With r2SCAN+rVV10, we obtain for a wurtzite-type GaN(0001) capacitor with C-terminated TaC(111) electrodes at zero bias (8 cation planes thick, rock-salt TaC strained to fit the film, single domain, planes counted from the interface that the polarization points away from) (remark: not checked against measurements; an interface reacted) an avg. cation Bader charge, cation plane no. 7 of 1.62 e and an avg. cation Bader charge, cation plane no. 8 of 1.56 e.